Calculated properties

Task: estimate the r²SCAN+rVV10 result for half-Heusler lithium zinc arsenide.
Answer: energy of formation -0.61 eV/atom